DFT results

Compound; Symmetry; System; Theory; Average DOS within approximately ±0.2 eV of the Fermi level [states/eV per atom]; Uniaxial normal stress (compression negative) [GPa]
trigonal Ni2In3; P-3m1, trigonal; [0001] axis strained uniaxially by -2.4%; r²SCAN; 0.328; -4.420